Calculated properties

At the r2SCAN level, the (01-15) surface of V2CrMnSi in R3m (remark: may be polar) shows a surface energy γ of 2.6 J m⁻².